First-principles data

Task: estimate the r2SCAN result for Nb<sub>2</sub>Ni<sub>3</sub> (space group P4/nmm, #129).
Answer: computed E<sub>gap</sub> 0.00 eV

Q: What does TASK give for Nb4Se3S3 (space group P-1) (2 + 2 superlattice)?
A: The computed E<sub>gap</sub> is 0.00 eV.

Task: estimate the WC result for CdRu<sub>2</sub>Y<sub>3</sub> (space group P4/mmm, #123).
Answer: computed E<sub>gap</sub> 0.00 eV

Task: estimate the PBEsol result for HKO<sub>3</sub>S (space group P-1, #2).
Answer: computed E<sub>gap</sub> 4.72 eV